Computed values

r2SCAN meta-GGA gives Pd20 Te7 (space group R-3, no. 148) an average phonon frequency of the Pd atoms of 105 cm-1 and an average phonon frequency of the Te atoms of 121 cm-1.